Calculated properties

BrCrTe (013) (Pmmn) was studied in r2SCAN+rVV10, where its work function φ equals 5.7 eV. Within r2SCAN meta-GGA, BaCaCoN2 (001) (C2/m) is found to have a work function φ of 1.7 eV. Within r2SCAN meta-GGA, the (301) surface of Ti4Ga5 (I4/mmm) is found to have a work function φ of 4.5 eV. Within r2SCAN meta-GGA, the (110) surface of Ni5ZnAl2 (Cmmm) (no spin) is found to have a work function φ of 4.4 eV. BNb5Si3 (0001) (P6_3/mcm) was studied in r2SCAN meta-GGA, where its work function φ equals 3.5 eV. Within r2SCAN meta-GGA, OsPt3Sc4 (110) (P4/mmm) is found to have a work function φ of 3.9 eV. Within r2SCAN meta-GGA, AlLu3 (10-12) (P6_3/mmc) is found to have a work function φ of 3.3 eV. Within r2SCAN meta-GGA, Au2YZn3 (0001) (P6/mmm) is found to have a work function φ of 3.6 eV. BiLaSn (131) (Cmcm) was studied in r2SCAN+rVV10, where its work function φ equals 3.8 eV. Al4CeIrSi2 (102) (P4/mmm) was studied in r2SCAN meta-GGA, where its work function φ equals 4.2 eV. Ga2OY4 (011) (P2_1/m) was studied in r2SCAN meta-GGA, where its work function φ equals 3.4 eV. The (211) surface of Pr2Pt2In (P4/mbm) was studied in DFT (PBEsol), where its work function φ equals 3.4 eV. Within r2SCAN meta-GGA, the (100) surface of Ba(O2)2 (C2/c) is found to have a work function φ of 4.5 eV. Within r2SCAN meta-GGA, NiSi2Sm3 (001) (Pnma) is found to have a work function φ of 3.4 eV. Within r2SCAN meta-GGA, NiPtSi2 (110) (Pmc2_1) (without spin polarization) is found to have a work function φ of 4.9 eV. Within r2SCAN meta-GGA, InLaO (100) (P4/nmm) is found to have a work function φ of 2.4 eV.